| Formula | Space group | Case | Functional | Remark | Result |
|---|---|---|---|---|---|
| monoclinic Sc2YN3 | P2/m, no. 10 | neutral missing nitrogen atom (site 3 of 4), calculated in a cell of 24 atoms | DFT-PBE | - | avg. 1NN radial relaxation around the defect (+ outward, − inward) 0.068 Å; largest displacement magnitude among host-lattice atoms 0.122 Å |
| orthorhombic NiPtV(0 1 0) slab | Imm2, no. 44 | 11.0 Å thick film | PW91 | doubtful: it includes the strain energy of another functional's geometry | surface energy σ 2.67 J m⁻² |